DFT results

Compound	Symmetry	System	Method	Result
tetragonal RbAuC2	P4_2/mmc	-	G0W0+BSE	binding energy of the lowest direct exciton 0.754 eV; energy of the lowest bright exciton 3.033 eV; refractive index at 589 nm with excitons 2.211
rhombohedral cesium hexachloroantimonate	R-3	(0001)-plane biaxial strain: -1.2%	HSE06+BSE	binding energy of the lowest direct exciton 2.090 eV; energy of the lowest bright exciton 2.000 eV